Calculated properties

uncovered Cu(111) compared with a SiOCH surrogate, methylated amorphous SiO2 carrying 2.8 Si-bound CH3 and 1.4 OH per nm², initial uptake of bis(cyclopentadienyl)cobalt after the inhibitor aniline (100 Pa; a full layer wherever it stays), at 10 Pa precursor
functional: transition-state theory on rev-vdW-DF2//r2SCAN+rVV10 (no better than guessing on published processes)
remark: this method missed its lab check on sticking probabilities; first steps on ideal surfaces, not a film's selectivity; one patch of a glass that a learned potential made; the slab may have a lower form; this approach missed its lab check on selectivity; uptake on Cu(111) is rough; uptake on SiOCH is rough
log10 of the uptake rate ratio of Cu(111) to SiOCH at 150 °C: 10.5
log10 of the uptake rate ratio of Cu(111) to SiOCH at 250 °C: 7.4
log10 of the uptake rate ratio of Cu(111) to SiOCH at 350 °C: 5.4

substitutional Si on the Ni site at the NiAl(110)/Ru(0001) coincidence interface, A = 0.93 nm² per solute, coincidence lattice of 8:15 surface meshes, azimuthal rotation 30°, Ru strained by -0.2% and -2.2%
functional: r²SCAN
remark: this method missed its lab check; an idealized interface, with no sites tried inside the Ru; the conductor would break within itself first
Rice-Wang change in cleavage work per impurity atom (negative when embrittling), impurity left on the NiAl side of the cleaved interface: 0.56 eV
areal change in work of separation caused by the solute (negative if embrittling), solute on the NiAl fracture surface: 0.10 J/m2

W(110) with 3.5 F/nm² on the terrace, etch step *WOF2 + *F → WOF3(g) (the W is an adatom, and takes F from the terrace), in-plane supercell area: 1.13 nm2
functional: transition-state theory on r2SCAN+rVV10
remark: not checked against measurements; a higher saddle may lie on the way; the products lie above the transition state
log10[k(25 °C)/s⁻¹] for crossing the barrier: -1.8
log10[k(250 °C)/s⁻¹] for crossing the barrier: 4.5
log10[k(600 °C)/s⁻¹] for crossing the barrier: 7.9

CH3C(N)NC(CH2)CH2* on the Ni-terminated δ-Ni2Si(100) surface (axes b < a < c)
functional: optB88-vdW//rev-vdW-DF2
remark: the same calculation in rev-vdW-DF2 missed its lab check
formation energy relative to CH4(g), NH3(g) and H2(g): 4.96 eV

BN [F-43m], interstitial C, charge +1, 1 unpaired electron, no free-carrier scattering, 1e20 defects/cm³
functional: HSE06 (partly with r2SCAN force constants) + T-matrix and Boltzmann transport
remark: the same calculation in r2SCAN missed its lab check on dopants that give free carriers; the defect's scattering is probably a little low; leaves out scattering by the defect's spin or reorientation; from a small supercell, whose images affect the defect strongly
relative decrease in lattice thermal conductivity κ_L at room temperature: 55 %
thermal resistivity increment ΔW (300 K): 1.3 m K/kW

C2H2* on CO-precovered Rh(111), 6.0 CO nm⁻², periodic surface cell of 1.01 square nanometres
functional: optB88-vdW//rev-vdW-DF2
remark: the same calculation in rev-vdW-DF2 missed its lab check on clean surfaces
surface binding energy of the adsorbate, E_b (negative if bound): -2.70 eV
adsorption energy difference from the bare surface (positive if weaker): 0.01 eV

amorphous In-Ga-Zn-O (In:Ga:Zn = 4:2:3), In atom (bonded to 5 O and 1 H; to 6 O without the defect; 2.01 Å from the defect) at interstitial H (charge -1; as H on metal; nearest metals In at 2.0 Å, In at 2.0 Å, In at 2.3 Å, Zn at 3.0 Å and Zn at 3.0 Å)
functional: LAK on r2SCAN geometries
remark: such values missed their lab check, which had only other elements; a learned potential made the glass; usually not the lowest form at this charge; includes a lasting rearrangement of the glass; the sign means little, as η is near 1
indium-115 quadrupolar coupling C_Q: 219 MHz

an isolated pair of neutral Nb and Ag atoms, lowest electronic state found
functional: scalar-relativistic r2SCAN
highest occupied molecular orbital (HOMO) energy at r = 0.7 Å: -4.05 eV
highest occupied molecular orbital (HOMO) energy at r = 0.8 Å: -3.51 eV
highest occupied molecular orbital (HOMO) energy at r = 0.9 Å: -3.81 eV
highest occupied molecular orbital (HOMO) energy at r = 1 Å: -4.18 eV
highest occupied molecular orbital (HOMO) energy at r = 1.1 Å: -4.11 eV
highest occupied molecular orbital (HOMO) energy at r = 1.2 Å: -3.99 eV

AlSb [F-43m], F on Sb's site
functional: HSE06
remark: spin-orbit coupling matters here, and is left out
(2+/0) level relative to the valence band maximum: 0.40 eV
(2+/0) level's depth below the conduction band minimum: 1.35 eV
(0/2-) level relative to the valence band maximum: 1.07 eV
(0/2-) level's depth below the conduction band minimum: 0.68 eV

Ti3SiC2 [P63/mmc], monocrystalline with (11-20) top facet, current flow along [1-100], zero surface specularity
functional: r2SCAN + a Boltzmann size-effect model
remark: not checked against measurements; its bulk resistivity comes from a calculation that missed its lab check
ρ(295 K) of a square wire, w = h = 5 nm: 42.0 micro-ohm cm
ρ(295 K) of a square wire, w = h = 10 nm: 29.7 micro-ohm cm
ρ(295 K) of a square wire, w = h = 20 nm: 23.4 micro-ohm cm

HfCp(NMe2)3 adsorbed on chlorinated monoclinic HfO2(-111), with 2.3 terminal Cl and 6.9 bridging Cl per nm², 0.76 intact molecules per nm²
functional: HSE06-D3//r2SCAN+rVV10
remark: not checked against measurements
adsorption energy, negative when adsorption is favourable: -0.92 eV

4H-SiC, H–vacancy complex (H_i–V_Si), 4H structure, spin-1 center with net charge -1, h site of the Si sublattice, roughly C_3v symmetry
functional: DD-PBE0 on HSE06 geometries
total carbon spin population: 1.86 electrons
total hydrogen spin population: 0.04 electrons
total silicon spin population: 0.10 electrons

pristine Cu(111), Hf(NO3)4 adsorbed on a full inhibitor layer of aniline (bound by aniline → C6H6N* + ½ H2; 5.4 per nm²), less one molecule per cell,, 1.48 nm² supercell, gas pressure 10 Pa
functional: transition-state theory on rev-vdW-DF2//r2SCAN+rVV10
remark: not checked against measurements; with estimated vibrations
log10 of the fractional coverage of physisorbed or chemisorbed intact molecules in equilibrium with the gas at 250 °C, not counting reactions: -10.4

O at a subsurface interstitial site of Ir(111), least strongly bound atom of the O adlayer (10.3 nm⁻², 6 per cell), lowest-energy site at a depth of up to 2.15 Å, other adatoms remaining on the surface
functional: RPBE on rescaled rev-vdW-DF2 geometries
remark: the same calculation in rev-vdW-DF2 missed its lab check on pure metals
ΔE relative to on-surface O: 2.03 eV

pristine Mo(110), reaction Hf(NMe2)4 → C8H23HfN4* + H* (by C-H scission; Hf(NMe2)4 = tetrakis(dimethylamido)hafnium), 1.12 nm² periodic slab model
functional: optB88-vdW//r2SCAN+rVV10
remark: r2SCAN+rVV10 missed its lab check on barriers
surface reaction barrier starting from the adsorbed state: 0.48 eV
energy of the transition state with respect to the separated reactants: -2.77 eV

a-SiO2 with an OH site density of 4.1 sites/nm², reaction O-H* + SiHCl3 → O-SiHCl2* + HCl, 1.45 nm² periodic slab model
functional: rev-vdW-DF2//r2SCAN+rVV10
remark: r2SCAN+rVV10 missed its lab check on barriers; one patch of a glass that a learned potential made; the adsorbed and transition states count from slightly different forms of the surface; the reference surface relaxed to a lower form; the slab has a lower form
surface reaction barrier starting from the adsorbed state: 0.83 eV